DFT results

Ti₃Te in Pm3̄n, no. 223 by r2SCAN+rVV10 → volume 17.3 Å³ per atom
ordered In₀.₂Al₀.₈N in I4̄, no. 82 by r2SCAN+rVV10 → magnetic moment 0.00 μB per atom
LaYMgSiO₆ in P2₁, no. 4 by HSE → theoretical least direct gap 6.78 eV, density 5.83 g/cm³, energy above competing phases 92 meV/atom
Mg₄NiO₅ in R3̄m, no. 166, temperature: 300 by r2SCAN+U → share of the heat-carrying phonons' scattering that is by four-phonon collisions at 300 K by the Boltzmann equation in r2SCAN+U 7.4 %, free path beyond which half of the heat is carried at 300 K by the Boltzmann equation in r2SCAN+U 22.0 nm, rise in the lattice thermal conductivity in r2SCAN+U at 300 K with one isotope of each element 8.0 %